{"formula": "(101) surface of α-cristobalite SiO2 with a single-silanol density of 4.9 nm⁻²", "case": "C atom (bonded to H and 3 C; one of 3 alike) of intact adsorbed Al(iBu)3, coverage 0.61 per nm²", "xc": "r²SCAN ΔSCF on r²SCAN+rVV10 geometries", "remark": "not checked against measurements", "core-level C 1s binding-energy shift (relative to C bonded to H and 3 C in gaseous Al(iBu)3) [eV]": -0.64, "initial-state part of the C 1s shift (relative to C bonded to H and 3 C in gaseous Al(iBu)3) [eV]": -0.14}